Q: What does MACE-MPA-0 (machine-learned potential) give for rhombohedral NaAlPb₂O₆ [No. 146]?
A: The bulk elastic modulus is 100 GPa.

Q: What does DFT-r2SCAN give for tetragonal Na₃CuCl₄ [No. 121]?
A: The bulk elastic modulus is 24 GPa.

Task: estimate the MACE-MPA-0 (machine-learned potential) result for cubic HfIn₆ [No. 225].
Answer: bulk elastic modulus 58 GPa

Q: What does DFT-HSE06 give for orthorhombic V₂Al₃Zn₃ [No. 21] (remark: doubtful)?
A: The bulk elastic modulus is 106 GPa.

Q: What does vdW-DF2 give for Si2STe2Se [Cm]?
A: The bulk elastic modulus is 12 GPa.

Task: estimate the DFT-PBEsol result for tetragonal Li₂MgCdAs₂ [No. 115].
Answer: bulk elastic modulus 51 GPa

Q: What does PET-OMAD-S (machine-learned potential) give for MgBeSi2As4 [I-4]?
A: The bulk elastic modulus is 69 GPa.

Task: estimate the DFT-PBEsol result for cubic YCu₄Ag [No. 216].
Answer: bulk elastic modulus 125 GPa

Q: What does DFT-HSE06 give for orthorhombic Y₂Si₃ [No. 44]?
A: The bulk elastic modulus is 83 GPa.

Task: estimate the SevenNet-l3i5 (machine-learned potential) result for hexagonal Ni₆CoSb [No. 187].
Answer: bulk elastic modulus 199 GPa

Task: estimate the optB88-vdW result for Ca2BiBr [R-3m].
Answer: bulk elastic modulus 27 GPa

Task: estimate the SevenNet-l3i5 (machine-learned potential) result for monoclinic In₄NSb₂As [No. 6].
Answer: bulk elastic modulus 42 GPa